Calculated properties

crystal & system & theory & magnetization integrated over the atomic spheres of the Co at 117.78 fs [μ_B] & magnetization integrated over the atomic spheres of the Co at 148.63 fs [μ_B] & magnetization integrated over the atomic spheres of the Co at 194.07 fs [μ_B] \\
\hline
clean Co(0001) & recoil ejection of Co from the surface, single trajectory, 8.514 eV given to the Co atom on top of the slab (9 Co-Co bonds to the surface), directed 50° off the outward normal along a random unobstructed azimuth, 0.63 nm² lateral cell, 0 K & r2SCAN molecular dynamics & 2.51 & 2.53 & 2.50 \\